PBEsol gives Ce2Pd2Pb (space group P4/mbm) an electronic density of states near the Fermi level (within about 0.2 eV) of 2.462 states/eV per atom. rVV10 gives Sb2S3 (space group P2_1/m) (remark: doubtful) an electron effective mass m* of 0.47 m₀. LDA gives the neutral Pd vacancy (V_{Pd}) in intermetallic CaYRhPd (space group F-43m) (32-atom supercell, referenced to the pure elements) (remark: doubtful: it includes the strain energy of another functional's geometry) a defect formation enthalpy ΔHf of 1.42 eV. HSE06 predicts that the (110) surface of Cs2NaTiCl6 (space group Fm-3m) (14.6 Å film) has a maximum site-projected spin moment of 0.877 Bohr magnetons. LDA predicts that the neutral Pt vacancy (V_{Pt}) in intermetallic Pt2Pd (space group I4/mmm) (27-site supercell) has an electronic density of states near the Fermi level (within about 0.4 eV) of 1.552 states/eV per atom. LDA gives the neutral Cd vacancy (V_{Cd}) in cadmium mercury zinc telluride Cd2HgZnTe4 (space group Pmm2) (32-atom supercell, referenced to the pure elements) (remark: doubtful: it includes the strain energy of another functional's geometry) a defect formation enthalpy ΔHf of 2.48 eV. GAM gives the (100) surface of praseodymium palladium silicide PrPd2Si2 (space group I4/mmm) (4.1 Å thick) (remark: not the ground state; doubtful: it includes the strain energy of another functional's geometry) a γ_surf of 1.19 J/m². rVV10 gives Hf2STe3 (space group C2/m) a heat of formation of -0.97 eV/atom. r2SCAN predicts that In substituting for Po in Rb2PoBr6 (space group Fm-3m) (1 in 4) has an a of 10.89 Å, an average nearest-neighbor distance at the 6-coordinate dopant site of 2.682 Å and a change in average atomic volume of -1.977 %. HSE06 predicts that Ta-site Ti (Ti_{Ta}) (6-fold site) in intermetallic ZrTa2 (space group P6_3/mmc) (on 1 of 24 sublattice sites) has a substitution energy E_sub of 0.40 eV. PBEsol gives Rb3K5Pd4S4Se4 (space group P1) a heat of formation of -0.91 eV/atom. PBEsol predicts that the (111) surface of titanium gallium oxide Ti6Ga2O (space group Fm-3m) (13.9 Å thick) has a γ_surf of 2.42 J/m². r2SCAN predicts that Ga substituting for Al (site 2 of 3) in CoAl5 (space group P-3m1) (1 in 20) (remark: doubtful) has a substitution energy E_sub of 0.30 eV. r2SCAN+rVV10 predicts that the neutral O vacancy (V_{O}) (site 1 of 4) in niobium tungsten titanium oxide NbWTi2O8 (space group Cmm2) (24-site supercell) has an electronic density of states near the Fermi level (within about 0.4 eV) of 0.337 states/eV per atom. HISS+SOC predicts that the Ba3Se2Po(10-10) surface (space group P-3m1) (12.3 Å thick) has an E_vac − E_VBM of 4.30 eV. rev-vdW-DF2 gives a 2D form of antimonselite (Sb2Se3) (2-layer-thick film) a mean nearest-neighbor separation of 2.687 Å, a vertical distance between the top and bottom atoms of 11.35 Å and a mean interlayer distance of 6.058 Å. HSE06+D3(BJ) predicts that Se-site Sb (Sb_{Se}) (site 4 of 8) in hafnium zirconium titanium selenide Hf2ZrTiSe8 (space group P1) (on 1 of 16 sublattice sites) has a substitution energy E_sub of 2.79 eV. HISS predicts that the (001) surface of yttrium telluride Y2Te3 (space group Fddd) (12.9 Å thick) has a theoretical energy band gap of 2.04 eV. r2SCAN predicts that Cu-site Ge (Ge_{Cu}) in CuAu-ordered CuInS2 (space group P-4m2) (on 1 of 8 sublattice sites) has a substitution energy E_sub of 2.68 eV. GW (G₀W₀@HSE06) predicts that Zr-site Bi (Bi_{Zr}) in SrZrGeO5 (space group C2/c) (on 1 of 4 sublattice sites) has a theoretical largest spacing between adjacent energy levels near the Fermi level of 2.271 eV and a theoretical E_LUMO − E_HOMO of 2.223 eV. TPSSh gives SrTaNO2 (space group I4cm) a mean atomic volume of 13.2 Å^3/atom. HSE06 predicts that a neutral As-on-Pd antisite (As_{Pd}) (next to 3 As, 8 Pd and 1 Pt) in platinum palladium arsenide PtPd8As2 (space group P-1) (33-site supercell) has an electronic density of states near the Fermi level (within about 0.4 eV) of 0.429 states/eV per atom. r2SCAN gives Cd5ZnS5Te (space group Cm) an a of 15.46 Å, a unit cell dimension b of 4.171 Å and a length of lattice vector c of 9.946 Å. r2SCAN+rVV10 predicts that a neutral Co-on-Sc antisite (Co_{Sc}) in intermetallic Sc2CoAl3 (space group P6_3/mmc) (36-site supercell) has a spin polarization near the Fermi level of -9.86 % and a maximum site-projected spin moment of 1.819 Bohr magnetons.